First-principles data

[DFT (r2SCAN)] Cu₂ZnSiTeSe₃ in Cm, neutral Zn vacancy, μ_Zn at the Zn-rich limit: formation energy E_f = 1.1 eV
[DFT (r2SCAN)] Mn₂RuSn₃ in Cmmm: D_calc = 7.89 g/cc, energy relative to the most stable decomposition products = -31 meV atom⁻¹, cohesive energy = 3.91 eV atom⁻¹, DOS at the Fermi level = 0.32 per eV per atom
[DFT (r2SCAN)] La₂PdCu₃ in Fmmm, (110) facet: work function Φ = 2.8 eV
[r²SCAN+U] Fe₂Ge₃O₈ in P4₃2₁2: calculated smallest direct gap = 1.87 eV
[DFT (r2SCAN)] SrCdO₂ in Pnma, (011) facet: surface energy γ = 1.1 J/m^2
[r²SCAN+rVV10] A15 Nb3Al in Pm-3n, (211) surface: work function Φ = 4.0 eV
[DFT (r2SCAN)] Mn₂FeCo in F-43m, (110) facet: DFT-r2SCAN adsorption energy of atomic oxygen = -1.611 eV
[DFT (r2SCAN)] Pd₁₃Te₂ in P-1, (010) facet: surface energy γ = 1.1 J/m^2
[r²SCAN+rVV10] defect chalcopyrite HgGa₂Te₄ in I-4: static permittivity εs in the screened Coulomb potential of a point charge = 13.8
[DFT (r2SCAN)] Lu₁₇Al₆OsO₃₆ in P1: modulus of rigidity = 77 GPa, Young's modulus = 202 GPa
[DFT (r2SCAN)] KLa2NbO6 in C2/m: minimum swap energy ΔE_swap over pairs of unlike atoms = 2.14 eV
[r²SCAN+rVV10] ScPd₂Au in Pmmn: bulk modulus B = 160 GPa
[RPBE] TlCu₆S₄ in I4/mmm, (001) facet: ΔE_ads of undissociated O₂ at the RPBE level = -0.20 eV
[RPBE] ordered ZrSb₀.₅P₀.₅ in P6₃/mmc, (10-10) facet: Ead of N using RPBE = 0.06 eV
[DFT (r2SCAN)] Tl₇S₅ in C2/m, (31-1) facet: surface energy γ = 0.1 J/m^2
[DFT (r2SCAN)] face-centered cubic La: calculated band gap Eg = 0.0 eV [experiment: band gap = 0 eV (fcc, a metal, no gap)]
[DFT (r2SCAN)] Hf₂TaC₃ in C2/m, neutral C vacancy, μ_C at the C-rich limit: formation energy E_f = 1.3 eV
[r²SCAN+rVV10] Y₂Zn₅Si in Cmcm, (132) facet: surface energy γ = 1.5 J/m^2
[DFT (r2SCAN)] Ta₆Mo₅Fe in Immm, (001) facet (remark: on the TaMo side of (001), with the saddle 0.51 eV below the gas): DFT-r2SCAN reaction barrier for H₂ dissociation starting from the free molecule and clean surface = 0 eV
[r²SCAN, against HSE06's band edges] Hf(CN2)2 in Pbcn, B on C's site: trap depth of the deepest defect level, relative to the nearest band edge = 1.08 eV, acceptor transition level relative to the valence band maximum = 1.08 eV, defect capture barrier Eb (classical) = 1.49 eV, E_peak of the acceptor emission = 2.06 eV
[hybrid DFT (HSE06)] GeS in Cmcm: calculated band gap Eg = 0.4 eV [experiment: GeS (orthorhombic, Pnma): band gap = 1.8 eV]
[DFT (r2SCAN)] FeAl₂B₂ in P4/mbm: average volume per atom = 10 Å³/atom
[DFT (r2SCAN)] Na₂ZrS₃ in C2/m: magnetic moment = 0.0 μB per atom
[vdW-DF3-opt2] SnTe₂ in P-3m1, (01-11) facet: surface energy γ = 0.4 J/m^2